r2SCAN+U predicts that a disordered solid solution of (VxFe1−x)2O3 (x = 0.125) (R-3c) has a mixing energy of 2.1 meV/atom, an Ω (regular solution model) of 0.048 eV per shared site, a theoretical density of 5.19 g/cm³ and a unit-cell volume increase over the Vegard value of 0.0 %. r2SCAN+U predicts that a disordered solid solution of SrVxGe1−xO3 (x = 0.5) (Pm-3m) has a mixing energy of -12.0 meV/atom, an Ω (regular solution model) of -0.241 eV per shared site, a net spin magnetic moment per atom of 0.10 μ_B/atom, a theoretical density of 5.82 g/cm³ and a unit-cell volume increase over the Vegard value of 0.8 %. r²SCAN predicts that a disordered solid solution of Ta2Ni0.75Si0.25 (I4/mcm) has a mixing energy of -17.4 meV/atom, an Ω (regular solution model) of -0.278 eV per shared site, a theoretical density of 14.65 g/cm³ and a unit-cell volume increase over the Vegard value of 0.1 %. r²SCAN predicts that a disordered solid solution of (GaxB1−x)2Se3 (x = 0.75) (Cc) has a mixing energy of 26.4 meV/atom, an Ω (regular solution model) of 0.352 eV per shared site, a theoretical density of 4.98 g/cm³ and a unit-cell volume increase over the Vegard value of 0.5 %. r2SCAN+rVV10 predicts that a random alloy of Sn0.619Pt0.381Se2 (P-3m1) has a mixing energy of -17.4 meV/atom, an Ω (regular solution model) of -0.222 eV per shared site, a net spin magnetic moment per atom of 0.00 μ_B/atom, a theoretical density of 6.83 g/cm³ and a unit-cell volume increase over the Vegard value of 1.9 %. r²SCAN gives a disordered solid solution of Fe0.75Cu2.25Sn (P63/mmc) a mixing energy of 65.5 meV/atom, an Ω (regular solution model) of 0.466 eV per shared site, a net spin magnetic moment per atom of 0.52 μ_B/atom, a theoretical density of 8.90 g/cm³ and a unit-cell volume increase over the Vegard value of 0.7 %. r2SCAN+U gives a disordered solid solution of ZnxMn1−xV2O4 (x = 0.25) (I41/a) a mixing energy of 2.0 meV/atom, an Ω (regular solution model) of 0.075 eV per shared site, a theoretical density of 4.82 g/cm³ and a unit-cell volume increase over the Vegard value of 0.1 %. r²SCAN predicts that a disordered solid solution of CdxMg1−xSiAs2 (x = 0.107) (I-42d) has a mixing energy of -0.2 meV/atom, an Ω (regular solution model) of -0.010 eV per shared site, a theoretical density of 3.75 g/cm³ and a unit-cell volume increase over the Vegard value of 0.0 %. r²SCAN predicts that a disordered solid solution of ZrFeSi1−xPx (x = 0.25) (Pnma) has a mixing energy of -0.3 meV/atom, an Ω (regular solution model) of -0.005 eV per shared site, a net spin magnetic moment per atom of 0.00 μ_B/atom, a theoretical density of 6.41 g/cm³ and a unit-cell volume increase over the Vegard value of 0.0 %. r²SCAN gives a random alloy of GdGa0.5Sc0.5O3 (Pnma) a mixing energy of 7.9 meV/atom, an Ω (regular solution model) of 0.157 eV per shared site, a net spin magnetic moment per atom of 0.00 μ_B/atom, a theoretical density of 7.35 g/cm³ and a unit-cell volume increase over the Vegard value of 0.1 %. r²SCAN predicts that a disordered solid solution of InxBi1−xN (x = 0.933) (P63mc) has a mixing energy of 20.2 meV/atom, an Ω (regular solution model) of 0.651 eV per shared site, a theoretical density of 7.06 g/cm³ and a unit-cell volume increase over the Vegard value of -0.1 %. r²SCAN gives a disordered solid solution of ZnAlGaO4 (Fd-3m) a mixing energy of 6.1 meV/atom, an Ω (regular solution model) of 0.085 eV per shared site, a theoretical density of 5.44 g/cm³ and a unit-cell volume increase over the Vegard value of 0.1 %. r2SCAN+rVV10 gives a disordered solid solution of AgGa(Te1−xSx)2 (x = 0.1) (I-42d) a mixing energy of 12.0 meV/atom, an Ω (regular solution model) of 0.266 eV per shared site, a theoretical density of 5.90 g/cm³ and a unit-cell volume increase over the Vegard value of -0.1 %. r²SCAN gives a disordered solid solution of Hf(O1−xSex)2 (x = 0.021) (P21/c) a mixing energy of 40.9 meV/atom, an Ω (regular solution model) of 3.004 eV per shared site, a theoretical density of 10.14 g/cm³ and a unit-cell volume increase over the Vegard value of -0.8 %. r²SCAN predicts that a disordered solid solution of ZnSe1−xOx (x = 0.073) (F-43m) has a mixing energy of 35.0 meV/atom, an Ω (regular solution model) of 1.038 eV per shared site, a theoretical density of 5.34 g/cm³ and a unit-cell volume increase over the Vegard value of -0.3 %. r²SCAN gives a random alloy of Al0.933Mn0.067As (F-43m) a mixing energy of 13.5 meV/atom, an Ω (regular solution model) of 0.434 eV per shared site, a net spin magnetic moment per atom of 0.13 μ_B/atom, a theoretical density of 3.76 g/cm³ and a unit-cell volume increase over the Vegard value of 0.1 %. r²SCAN gives a disordered solid solution of MgxZn1−xO (x = 0.754) (Fm-3m) a mixing energy of -2.3 meV/atom, an Ω (regular solution model) of -0.024 eV per shared site, a theoretical density of 4.45 g/cm³ and a unit-cell volume increase over the Vegard value of 0.1 %. r2SCAN+rVV10 predicts that a random alloy of AgInTe1.25S0.75 (I-42d) has a mixing energy of 22.0 meV/atom, an Ω (regular solution model) of 0.188 eV per shared site, a theoretical density of 5.70 g/cm³ and a unit-cell volume increase over the Vegard value of -0.7 %. r²SCAN predicts that a disordered solid solution of FexMn1−xB4 (x = 0.5) (Pnnm) has a mixing energy of 3.4 meV/atom, an Ω (regular solution model) of 0.067 eV per shared site, a net spin magnetic moment per atom of 0.00 μ_B/atom, a theoretical density of 4.58 g/cm³ and a unit-cell volume increase over the Vegard value of 0.0 %. r²SCAN predicts that a disordered solid solution of AlxB1−xAs (x = 0.969) (F-43m) has a mixing energy of 16.9 meV/atom, an Ω (regular solution model) of 1.136 eV per shared site, a theoretical density of 3.73 g/cm³ and a unit-cell volume increase over the Vegard value of 0.0 %. r²SCAN predicts that a disordered solid solution of Co1−xCux (x = 0.254) (Fm-3m) has a mixing energy of 94.9 meV/atom, an Ω (regular solution model) of 0.501 eV per shared site, a net spin magnetic moment per atom of 1.37 μ_B/atom, a theoretical density of 9.08 g/cm³ and a unit-cell volume increase over the Vegard value of 0.0 %. r2SCAN+rVV10 gives a disordered solid solution of HgxZn1−xTe (x = 0.257) (F-43m) a mixing energy of 7.5 meV/atom, an Ω (regular solution model) of 0.078 eV per shared site, a theoretical density of 6.38 g/cm³ and a unit-cell volume increase over the Vegard value of -0.3 %. r²SCAN gives a random alloy of MgW0.65Mo0.35O4 (P2/c) a mixing energy of -0.1 meV/atom, an Ω (regular solution model) of -0.004 eV per shared site, a theoretical density of 6.12 g/cm³ and a unit-cell volume increase over the Vegard value of 0.0 %. r²SCAN gives a disordered solid solution of Cu2ZnSn0.375Ge0.625S4 (I-4) a mixing energy of 2.7 meV/atom, an Ω (regular solution model) of 0.092 eV per shared site, a theoretical density of 4.48 g/cm³ and a unit-cell volume increase over the Vegard value of 0.0 %. r²SCAN gives a disordered solid solution of V3Ge0.25Al0.75 (Pm-3n) a mixing energy of 2.8 meV/atom, an Ω (regular solution model) of 0.060 eV per shared site, a net spin magnetic moment per atom of 0.01 μ_B/atom, a theoretical density of 5.73 g/cm³ and a unit-cell volume increase over the Vegard value of -0.9 %. r2SCAN+rVV10 gives a disordered solid solution of CuAlTeS (I-42d) a mixing energy of 56.2 meV/atom, an Ω (regular solution model) of 0.449 eV per shared site, a theoretical density of 4.67 g/cm³ and a unit-cell volume increase over the Vegard value of -0.2 %. r2SCAN+rVV10 predicts that a random alloy of Ti0.487Zr0.513S2 (P-3m1) has a mixing energy of 19.4 meV/atom, an Ω (regular solution model) of 0.233 eV per shared site, a theoretical density of 3.51 g/cm³ and a unit-cell volume increase over the Vegard value of 0.4 %. r²SCAN gives a disordered solid solution of Cu2Hg0.5Fe0.5SiS4 (Pmn21) a mixing energy of 3.3 meV/atom, an Ω (regular solution model) of 0.105 eV per shared site, a theoretical density of 4.61 g/cm³ and a unit-cell volume increase over the Vegard value of 0.0 %. r2SCAN+rVV10 predicts that a random alloy of ZnSnSb0.75P1.25 (I-42d) has a mixing energy of 40.1 meV/atom, an Ω (regular solution model) of 0.342 eV per shared site, a theoretical density of 5.15 g/cm³ and a unit-cell volume increase over the Vegard value of -0.2 %. r2SCAN+U predicts that a disordered solid solution of LuxY1−xVO3 (x = 0.375) (Pnma) has a mixing energy of 1.3 meV/atom, an Ω (regular solution model) of 0.029 eV per shared site, a net spin magnetic moment per atom of 0.40 μ_B/atom, a theoretical density of 6.55 g/cm³ and a unit-cell volume increase over the Vegard value of 0.0 %. r²SCAN predicts that a random alloy of Sc0.5Cr0.5N (Fm-3m) has a mixing energy of 27.3 meV/atom, an Ω (regular solution model) of 0.219 eV per shared site, a net spin magnetic moment per atom of 0.00 μ_B/atom, a theoretical density of 5.14 g/cm³ and a unit-cell volume increase over the Vegard value of 0.1 %. r²SCAN predicts that a random alloy of ZnO0.964Se0.036 (P63mc) has a mixing energy of 20.0 meV/atom, an Ω (regular solution model) of 1.161 eV per shared site, a theoretical density of 5.75 g/cm³ and a unit-cell volume increase over the Vegard value of -0.3 %.